an independent-particle absorption spectrum (r²SCAN, shifted to HSE06's gap) predicts that brookite (TiO2) (gap: HSE06, wavelength: 589, thickness: 500) has a calculated absorption onset relative to the band gap of 0.23 eV, a refractive index at 589 nm of 2.46 and a birefringence at 589 nm of 0.093. Measurements on it find a refractive index of 2.59 (brookite) and a size of the birefringence of 0.117 (brookite, single crystal, at 589 nm).
r2SCAN meta-GGA gives Li3MgZrNb3W4O24 (space group P2) a mass per unit volume of 6.15 g/cm³, a decomposition energy (negative if stable) of 23 meV atom⁻¹ and a cohesion energy of 6.32 eV atom⁻¹.